First-principles data

formula  symmetry  functional  V/N [A^3/atom]
tetragonal SrAgZnGa2  #119  DFT-PBEsol  20.5
orthorhombic Co4Pd  #71  DFT-PBEsol  11.4